{"compound": "La3RuIn", "space_group": "P63/mmc", "system": "(10-10) surface, 13.0 Å film", "method": "GGA-PBEsol", "computed band gap [eV]": 0.00}
{"compound": "AgTl₃Te₂(100)", "space_group": "No. 14", "system": "9.9 Å thick film", "method": "HSE06 hybrid DFT", "computed smallest direct gap [eV]": 1.305}
{"compound": "BaCoSeSO₈", "space_group": "No. 8", "method": "HSE06 hybrid DFT", "onset of strong absorption (10 per μm) [eV]": 7.058, "reflectance at 589 nm [%]": 5.814, "refractive index at 589 nm": 1.635, "extinction coefficient at 589 nm": 0.000, "refractive index at 193 nm": 1.792, "extinction coefficient at 193 nm": 0.017}
{"compound": "Zr2Ti3C4N", "space_group": "Immm", "method": "SCAN+rVV10", "density of states within about 0.4 eV of the Fermi level [states/eV per atom]": 0.189}
{"compound": "RuPb₂", "space_group": "No. 140", "method": "HSE06 hybrid DFT", "bulk modulus [GPa]": 104}
{"compound": "In5AlAs6", "space_group": "P-1", "system": "neutral In vacancy (site 3 of 3), 36-atom cell", "method": "r2SCAN meta-GGA", "mean outward shift of the defect site's first shell of neighbours [Å]": -0.049, "largest shift of a host atom [Å]": 1.095}
{"compound": "Zr6MoRh", "space_group": "I4/mmm", "system": "(100) surface, 11.6 Å film", "method": "r2SCAN+D3(BJ)-ATM", "work function [eV]": 3.98}
{"compound": "HfNb2Sb", "space_group": "Cmcm", "method": "HISS", "computed band gap [eV]": 0.00}
{"compound": "FeCoNi₈", "space_group": "No. 83", "method": "r2SCAN meta-GGA", "density of states within about 0.4 eV of the Fermi level [states/eV per atom]": 1.024, "spin polarisation near the Fermi level [%]": -69.70, "shear modulus (Hill average) [GPa]": 99.26, "Young's modulus (Hill average) [GPa]": 258.1, "largest spin moment on one atom [μB]": 3.111, "energy of mixing from CoNi4 and FeNi4 in the I4/m structure [meV/atom]": -1.698}
{"compound": "SrHfIr₂Al", "space_group": "No. 119", "system": "neutral missing Hf atom, supercell of 25 atoms", "method": "r2SCAN meta-GGA", "mean outward shift of the defect site's first shell of neighbours [Å]": 0.007, "largest shift of a host atom [Å]": 0.132}
{"compound": "InGa₄AsSb₄(100)", "space_group": "No. 44", "system": "6.5 Å thick film", "method": "PET-MAD-S 1.6 (machine-learned potential)", "surface energy [J/m2]": 0.58}
{"compound": "CaAuAs(112̄0)", "space_group": "No. 187", "system": "15.2 Å thick film", "method": "HSE12s", "density of states within about 0.2 eV of the Fermi level [states/eV per atom]": 0.188}